Simulation summary

RPBE + defect scattering theory run on Rh (Fm-3m), Ca on Rh's site finished: residual resistivity in the dilute limit = 3.24 μΩ cm per at.%